Simulation summary

formula; case; functional; remark; quadrupole coupling eQVzz/h of ²⁷Al [MHz]; net spin on the atom (in its Voronoi cell) [electrons]
theta-aluminum(III) oxide; point defect Vac_Al, charge +2, spin 3/2, on the Al site with 4 O at a mean 1.77 Å, about C1 symmetry, nucleus: Al with 6 O at 1.85 to 2.00 Å, 1.9 Å from the atom with the most spin, mean of 2 alike; DD-PBE0 on HSE06 geometries; "a lower, rearranged state exists; the state is in doubt; the ground state is unsure"; 3.65; -0.005